Simulation summary

Formula  Case  Functional  Shortest bond length Ga-N [Å]  Longest bond length Ga-N [Å]  Bond length Ga-O (to the adsorbate) [Å]
bare GaN(10-10)  surface Ga atom (bonded to 3 N, and to O of the adsorbate; level with the adsorbate-free surface's top heavy atom) beside intact adsorbed CoCp(CO)2, coverage 1.01 per nm²  r2SCAN+rVV10  1.86  1.94  2.15